DFT results

Formula; System; Functional; Remark; Result
(101)-oriented α-cristobalite SiO2 with a single-silanol surface concentration of 4.9 × 10¹⁴ cm⁻²; "surface O atom (bonded to H and Si, and to Cr of the adsorbate; donating an H bond to O; 0.3 Å below the adsorbate-free surface's top heavy atom) beside the adsorbed product of the step Cr(CO)6 → Cr(CO)5* + CO, coverage 0.61 × 10¹⁴ cm⁻²"; r2SCAN+rVV10; the product may have lower forms; "bond length O-H 0.98 Å; bond length O-Si 1.65 Å; bond length O-Cr (to the adsorbate) 2.19 Å; hydrogen-bond length from H to its acceptor (donated to O) 2.07 Å"
unsupported 5-cation-layer HfO2 (111) slab cleaved from the cubic Fm-3m phase; after adsorption of 2 H2O per 44 Å² on each of the two surfaces; r2SCAN+rVV10; "not checked against measurements; the film left that phase as it relaxed, and what it became depends on the search; sensitive to the arrangement of H"; "mean bond length in cation layer 1 (counted from the face with the higher vacuum level) 2.107 Å; mean bond length in cation layer 2 (counted from the face with the higher vacuum level) 2.109 Å; mean bond length in cation layer 3 (counted from the face with the higher vacuum level) 2.107 Å; mean bond length in cation layer 4 (counted from the face with the higher vacuum level) 2.104 Å; mean bond length in cation layer 5 (counted from the face with the higher vacuum level) 2.105 Å"